Computed values

Task: estimate the PBEsol result for MgRu2Ge2 in I4/mmm.
Answer: bulk modulus K 140 GPa

Task: estimate the r2SCAN-L result for TiCu3 in Fm-3m.
Answer: density of states within about 0.2 eV of the Fermi energy 0.785 states/eV per atom and average Fermi velocity 3.252 10⁵ m/s